- Ag (Fm-3m), In_Ag at the (111) CTB, bulk site taken as the zero of energy: RPBE on rescaled r2SCAN geometries (VASP) (remark: not checked against measurements) site energy at 0.0 Å from the fault center (hexagonal stacking) -0.014 eV, E_site at d = 2.4 Å from the fault center (cubic layer) -0.003 eV
- the reaction Mo(C6H6)(CO)3* + O* → Mo(C6H6)(CO)2* + CO2* on Mo(110) precovered with 9.1 O per nm², 1.75 nm² cell: RPBE//rev-vdW-DF2 (remark: the barrier may be far too high, as the path may not begin at the reactant's lowest pose) activation energy relative to the separately adsorbed reactants 4.88 eV
- MgO, Ga_Mg–H_i complex, charge -2, atom: Mg with 1 H at 1.78 Å and 6 O at 2.13 to 2.24 Å, 1.8 Å from the defect: r2SCAN ΔSCF (remark: such values missed their lab check, which had only other elements; the frozen core may make Mg's shifts 10 to 20% too large) binding-energy shift of the Mg 2p photoemission peak from its position in the defect-free material -0.67 eV, Mg 2p BE shift due to initial-state effects, relative to the perfect lattice -0.53 eV, final-state relaxation contribution to the Mg 2p BE shift from the perfect-lattice value -0.14 eV
- m-HfO2, C_O–Nb_Hf complex, charge 0, spin 1/2, on the O site with 4 Hf at a mean 2.20 Å, about C1 symmetry, nucleus: Hf with 6 O at 2.03 to 2.25 Å and 1 C at 2.37 Å, 2.37 Å from the atom with the most spin: r2SCAN on HSE06 geometries (remark: this charge is never the stable one) spin-up minus spin-down electron count in the atom's Voronoi cell 0.065 electrons
- clean Ru(0001) surface, band of the W-F stretch of F bonded to Ru and W (2 modes per cell) at the reacting site after the step WF4* → WF3* + F* (earlier: WF6 dissociates at its bond to F, then the fragment gives F to the face), cell area 1.0 nm²: r2SCAN+rVV10 (remark: the product may have lower forms) mean length of the bonds involved in the stretch 1.956 Å, longitudinal interatomic force constant (Cartesian IFC) of the bond 13.3 eV/Å²
- gaseous SiPh(OMe)2, name: dimethoxo(phenyl)silicon: binary-encounter-Bethe (BEB) theory on G0W0 levels//ωB97X-D3(BJ) (remark: this method missed its lab check) peak electron-impact total ionization cross section (TICS) 27.0 Å²
- a-InGaZnO (In:Ga:Zn = 3:2:1), O atom (bonded to 1 In and 2 Ga; 3.00 Å from the defect) at interstitial H (charge -1; as a hydroxyl; nearest metals Ga at 2.5 Å, In at 2.6 Å, Zn at 2.6 Å, Zn at 3.0 Å and In at 3.1 Å): HSE06 on r2SCAN geometries (remark: such values missed their lab check; a learned potential made the glass; it may ionize in a larger cell; metals trap two of the electrons, and in HSE06 such forms are almost never as stable as charge +1; includes a lasting rearrangement of the glass; the sign means little, as η is near 1) ¹⁷O quadrupole coupling constant (C_Q) 4.21 MHz
- an In dangling bond (backed by two P and one O) with added Cl near the interface of Al2O3 on In-terminated InP(001), 0.4 Å into the InP from interface 1, the upper cation-terminated (001) face of InP against Al2O3: HISS (remark: one site in one model; the site was built around H, so may be tight; a lower structure may be missing; the passivant also bonds to other atoms; not checked against measurements) binding energy Eb referenced to an isolated Cl atom, positive for a bound state, with the defect charge unchanged at 0 3.98 eV, energy gain on capture of a neutral Cl atom from vacuum (Fermi level at the InP conduction-band minimum, positive if exothermic) 3.98 eV
- InGaZnO4 (R3m) with Ce on 11.1% of the In sites (1.4×10²¹ cm⁻³), crystal with Ga and Zn in separate layers, periodic array of neutral dopants, at the undoped r2SCAN lattice, no spin-orbit coupling: r2SCAN (remark: not checked against measurements; dopant states pin the Fermi level, so the carrier count is an estimate) height of the Fermi level above the conduction band bottom for rigid-band doping of the pure crystal to the same free-electron density 0.764 eV, density of states at the Fermi energy for a rigid-band model of the pristine host with equal electron density 1.1e+21 per eV per cm³
- α-cristobalite SiO2 (101) with a trimethylsiloxy grafting density of 2.4 nm⁻² and a surface OH density of 2.4 nm⁻², C atom (in a molecule with no bond to the surface; bonded to 3 H and N; C-N 1.45 Å; one of 7 alike) of intact adsorbed Sn(NMe2)4, adsorbate coverage of 0.61 per nm²: PBEsol ΔSCF on r2SCAN+rVV10 geometries (remark: its lab check passed, but had no case like this; one of several forms of this termination; at best metastable, as a reacted form is lower) C 1s BE (vs. E_vac of the adsorbate-free surface, one-point calibration to experiment) 290.40 eV
- β-SiC, point defect Ag_Si, 3C polytype, charge -1, spin 1, about C3v symmetry, nucleus: Si with 4 C at 1.84 to 1.90 Å, 1.84 Å from the atom with the most spin, mean of 6 alike: PBEsol on HSE06 geometries (remark: the isotropic part lacks core polarization) ²⁹Si a_iso 4.66 MHz, axial component b of the ²⁹Si hyperfine tensor (A∥ = a + 2b) -0.31 MHz
- amorphous-phase Ga2O3, O atom (bonded to 3 Ga; 3.12 Å from the defect) at interstitial H (charge -1; as H on metal; nearest metals Ga at 1.5 Å, Ga at 2.5 Å, Ga at 2.8 Å, Ga at 3.0 Å and Ga at 3.2 Å): LAK on r2SCAN geometries (remark: such values missed their lab check; a learned potential made the glass; usually not the lowest form at this charge; includes a lasting rearrangement of the glass) ¹⁷O quadrupole coupling constant (C_Q) 4.57 MHz